Q: What does HSE06 on r2SCAN geometries give for an H atom (of a hydroxyl; nearest O at 0.994 and 1.69 Å; its O has Ga at 1.88 Å (which has 4 O), In at 2.12 Å (6 O)) at interstitial H (charge +1; as a hydroxyl; nearest metals Ga at 2.5 Å, In at 2.7 Å, In at 2.7 Å, Ga at 2.8 Å and In at 3.1 Å) in amorphous In-Ga mixed oxide with a molar In-to-Ga ratio of 1:1 (remark: such values missed their lab check, which had only other elements; a learned potential made the glass)?
A: The ²H quadrupole coupling constant C_Q is 0.203 MHz and the electric field gradient asymmetry parameter is 0.06.

Task: estimate the PBE0-D3(BJ)/SMD//B3LYP-D4 result for the breaking of the Ga-O bond by H3PO4(aq) in gallium silicate modeled as the cluster Ga(OH)2(H2O)-OSi(OH)3 (3 further explicit waters, etchant at 1 mol/L, a path on which the metal first binds the new group) (remark: this method missed its lab check; includes the metal's uptake of water; the metal may hold too few waters; forms with a further bridge, which can be much lower, were left out).
Answer: Gibbs free energy change from the separated reactants to the product complex at 25 °C -21.3 kJ/mol